Simulation summary

GB diffusion of P in the Σ5 (210)[001] symmetric tilt GB of fcc Cu was studied in r2SCAN (remark: this method missed its lab check), where its energy of substitutional P above the most favourable P configuration there equals 0.00 eV, its energy of the P–vacancy complex on Cu sites above the most stable P configuration there equals 0.36 eV and its excess energy of interstitial or interstitialcy P over the most favorable P state there equals 0.18 eV.